Simulation summary

HSE06 predicts that the Zr_Al-H_i associate in wurtzite aluminum nitride (charge -1, spin 1/2, about Cs symmetry, nucleus: Zr with 1 H at 1.85 Å and 5 N at 2.09 to 2.81 Å, part of the defect and with the most spin) (remark: not checked against measurements) has a quadrupole interaction constant eQV_zz/h for zirconium-91 of 63.2 MHz and an EFG asymmetry parameter η of 0.55.
DD-PBE0 on HSE06 geometries gives the Al_Hf-N_O associate in HZO (space group Pc, no. 7) (polar orthorhombic phase, Hf and Zr in alternate (001) planes, charge +1, spin 1/2, on the O site with 2 Hf and 1 Zr at a mean 2.11 Å, about C1 symmetry, nucleus: Zr with 6 O at 2.03 to 2.22 Å and 1 N at 2.36 Å, 2.36 Å from the atom with the most spin) a quadrupole interaction constant eQV_zz/h for zirconium-91 of -30.5 MHz and a site spin magnetisation (Voronoi-cell integration) of -0.009 electrons.
PBEsol on HSE06 geometries gives the Nb_Zr-H_i associate in monoclinic zirconia (charge +1, spin 1/2, about C1 symmetry, nucleus: Zr with 7 O at 2.05 to 2.26 Å, 3.54 Å from the atom with the most spin) (remark: not checked against measurements) a quadrupole interaction constant eQV_zz/h for zirconium-91 of -21.6 MHz.
PBEsol on HSE06 geometries gives the Va_O-Va_O associate in zirconium silicate (space group I4_1/amd, no. 141) (charge +1, spin 1/2, about C2v symmetry, nucleus: Zr with 7 O at 2.05 to 2.25 Å, 3.7 Å from the atom with the most spin, mean of 2 alike) (remark: not checked against measurements) a quadrupole interaction constant eQV_zz/h for zirconium-91 of -48.5 MHz.